Simulation summary

We ran r2SCAN+rVV10 on the band of the torsion of OH bonded to Hf (the higher in wavenumber of 2 such; one mode per cell) at the reacting site after the step O-Hf(C5H5)(NMe2)(OH)* + H2O → O-Hf(C5H5)(OH)2* + HNMe2 (earlier: HfCp(NMe2)3 binds at O-H and loses NMe2 as HNMe2, then H2O replaces the grafted group's NMe2 with OH, releasing HNMe2) on α-cristobalite SiO2(101) with a single-silanol density of 4.9 nm⁻² (1.6 nm² surface cell) (remark: such values missed their lab check in r2SCAN+rVV10; the product may have lower forms; less sure, as it couples to atoms that were held) and found that its ν̃_harm is 534 cm⁻¹ and its harmonic wavenumber after deuteration (H → D) is 397 cm⁻¹.